Formula  Case  Method  Remark  Result
clean TiN(100)  ordered monolayer of the carboxylic acid C9H18O2 (R-COOH → RCOO* + ½ H2, R = octyl), 3.74 × 10¹⁴ molecules/cm², 1 per cell  r2SCAN+rVV10 on rev-vdW-DF2 geometries  this kind of calculation missed its lab check; such changes were mostly too negative  ΔWF upon coating 0.26 eV
pristine anatase TiO2(101)  ordered monolayer of the sulfonic acid C6H6O3S (R-SO3H → RSO3* + H*, R = phenyl, H* on a surface anion), 3.45 × 10¹⁴ molecules/cm², 2 per cell  rev-vdW-DF2  this kind of calculation missed its lab check; such changes were mostly too negative  change in work function after coating, taken as the vacuum-level step with band bending neglected -1.16 eV
(101) face of α-cristobalite (SiO2) bearing 4.9 single silanol groups per square nanometre  ordered monolayer of the silanetriol C11H26O4Si (O-H* + R-Si(OH)3 → O-Si(OH)2R* + H2O, R = 11-hydroxyundecyl), 4.9 × 10¹⁴ molecules/cm², 2 per cell  BEEF-vdW on rev-vdW-DF2 geometries  this kind of calculation missed its lab check; such changes were mostly too negative; the silanes aren't cross-linked  change in work function after coating, taken as the vacuum-level step with band bending neglected 1.08 eV
bare monoclinic HfO2(-111)  ordered monolayer of the thiol C18H38S (R-SH → RS* + H*, R = octadecyl, H* on a surface anion), 2.29 molecules per nm², 1 per cell  rev-vdW-DF2  this kind of calculation missed its lab check; such changes were mostly too negative  change in work function after coating, taken as the vacuum-level step with band bending neglected -0.89 eV
pristine Mo(110)  ordered monolayer of the thiol C11H22S (R-SH → RS* + ½ H2, R = undec-10-enyl), 4.77 × 10¹⁴ molecules/cm², 1 per cell  optB88-vdW on rev-vdW-DF2 geometries  this kind of calculation missed its lab check; such changes were mostly too negative; noisy by about 0.05 eV  ΔWF upon coating -1.65 eV
hydroxylated α-Al2O3(0001), with 15.3 bridging OH per nm²  ordered monolayer of the silanetriol C8H20O3Si (O-H* + R-Si(OH)3 → O-Si(OH)2R* + H2O, R = octyl), 3.41 molecules per nm², 2 per cell  rev-vdW-DF2  this kind of calculation missed its lab check; such changes were mostly too negative; the silanes aren't cross-linked  change in work function after coating, taken as the vacuum-level step with band bending neglected 1.55 eV
clean Cu2O(111)  ordered monolayer of the carboxylic acid C12H22O2 (R-COOH → RCOO* + H*, R = undec-10-enyl, H* on a surface anion), 4.84 × 10¹⁴ molecules/cm², 3 per cell  optB88-vdW on rev-vdW-DF2 geometries  this kind of calculation missed its lab check; such changes were mostly too negative; a non-stoichiometric surface may be more stable; not every molecule is bonded to the surface; protons moved, so the layer isn't quite the equation's product; includes a rearrangement of the surface  change in work function after coating, taken as the vacuum-level step with band bending neglected -0.75 eV
bare Cu(100)  ordered monolayer of the phosphonic acid C10H6F17O3P (R-PO(OH)2 → RPO3* + H2, R = 1H,1H,2H,2H-perfluorodecyl), 2.25 molecules per nm², 1 per cell  optB88-vdW on rev-vdW-DF2 geometries  this kind of calculation missed its lab check; such changes were mostly too negative; noisy by about 0.05 eV  ΔWF upon coating 1.44 eV
pristine Co(0001)  ordered monolayer of the phosphonic acid C8H19O3P (R-PO(OH)2 → RPO3* + H2, R = octyl), 4.76 × 10¹⁴ molecules/cm², 1 per cell  BEEF-vdW on rev-vdW-DF2 geometries  this kind of calculation missed its lab check; such changes were mostly too negative  ΔWF upon coating -1.59 eV
pristine Ru(0001)  ordered monolayer of the thiol C2H6S (R-SH → RS* + ½ H2, R = ethyl), 5.29 × 10¹⁴ molecules/cm², 1 per cell  r2SCAN+rVV10 on rev-vdW-DF2 geometries  this kind of calculation missed its lab check; such changes were mostly too negative  ΔWF upon coating -2.47 eV
pristine W(110)  ordered monolayer of the carboxylic acid C9H18O2 (R-COOH → RCOO* + ½ H2, R = octyl), 4.04 × 10¹⁴ molecules/cm², 2 per cell  rev-vdW-DF2  this kind of calculation missed its lab check; such changes were mostly too negative; a carboxylate has bent over, and binds through its carbon too  ΔWF upon coating -1.55 eV